First-principles data

HSE06-D3(BJ)//r²SCAN+rVV10 run on SiO2(101) surface (α-cristobalite) bearing 4.9 OH/nm² as single silanols, reaction O-Fe(C5H5)* + H2O → O-Fe(OH)* + CpH (co-reactant's ligand exchange; following O-H* + FeCp2 → O-Fe(C5H5)* + CpH; the grafted Fe is bonded to one O and one OH of the surface), 1.63 nm² supercell (remark: r2SCAN+rVV10 missed its lab check on barriers) finished: Ea (relative to an intermediate) = 0.76 eV, energy of the transition state above the separated reactants = -0.17 eV, reverse barrier relative to an intermediate state = 0.78 eV, overall energy barrier including desorption (largest rise from any state to a later one) = 1.51 eV
RPBE//r²SCAN+rVV10 run on Ge(110), with one H on each top Ge atom, etch step (*Ge)(*GeH)Ge(OH)2 + H2O(g) + NH3(g) → (*Ge)Ge(OH)3 + *GeH2 + NH3(g) (H2O breaking the Ge-Ge chain bond, with NH3 as the proton's relay; once the site has reacted with 1 H2O), 1.36 nm² cell (remark: r2SCAN+rVV10 missed its lab check on barriers) finished: forward barrier from the adsorbed state = 1.94 eV, ΔETS vs. isolated reactants = 1.57 eV, backward barrier from the surface-bound products = 0.40 eV